Calculated properties

Compound  Space group  System  Theory  Remark  Bond length Al-N (the shortest at the defect) [Å]
wurtzite AlN  P63mc  interstitial Al, charge -1, C1 symmetry  PBEsol at r2SCAN's lattice  the structure may be metastable in r2SCAN; the structure changed as it relaxed  1.839